Computed values

compound  space group  system  theory  remark  surface energy γ [J/m2]
GaInScN3  P3m1, no. 156  (11-20) surface, film thickness 9.5 Å  PET-OMat-S+D3(BJ) (machine-learned potential)  -  2.18
TiZrN2  P4/mmm, no. 123  (110) surface, film thickness 4.5 Å  GGA-PBEsol  doubtful: it includes the strain energy of another functional's geometry  1.56
ZrSi2  Cmcm, no. 63  (001) surface, film thickness 5.5 Å  GGA-PBEsol  -  1.85
A-type Lu2O3  -  (0001) surface, film thickness 11.5 Å  PET-OMat-S+D3(BJ) (machine-learned potential)  -  1.09
layered perovskite TiSr2O4  -  (001) surface, film thickness 6.3 Å  rigid-ion Morse (force field)  -  0.68
Ni2GeSi  Pmc21, no. 26  (010) surface, film thickness 17.0 Å  DFT-LDA  doubtful: it includes the strain energy of another functional's geometry  2.44
Sn2Ni3Sb2  C2/m, no. 12  (001) surface, film thickness 15.5 Å  GGA-PBE  -  0.64
ε-SnAg3  Pmmn, no. 59  (100) surface, film thickness 4.9 Å  PET-OMat-S (machine-learned potential)  -  0.54
rock-salt HfN  Fm-3m, no. 225  (001) surface, film thickness 6.7 Å  GGA-PBEsol  -  1.71
chalcopyrite GaAgS2  I-42d, no. 122  (110) surface, film thickness 4.0 Å  PBE+D3(BJ)  doubtful: it includes the strain energy of another functional's geometry  0.52
AlAg  R-3m, no. 166  (11-20) surface, film thickness 10.2 Å  GGA-PBE  doubtful: it includes the strain energy of another functional's geometry  0.80
In2GaAl2As5  R3m  (11-20) surface, 4.1 Å film  MACE-MPA-0 (machine-learned potential)  -  0.47
CsCl-type RuHf  -  (110) surface, film thickness 11.5 Å  GGA-PBE  -  2.31
TiSe  P63/mmc  (10-10) surface, 8.7 Å film  PET-OMat-S (machine-learned potential)  -  0.65
ilmenite-type LiTaO3  R-3  (11-20) surface, 7.9 Å film  GGA-PBE  -  0.90
rock-salt TiN  Fm-3m  (001) surface, 4.2 Å film  PET-OMat-S (machine-learned potential)  -  1.21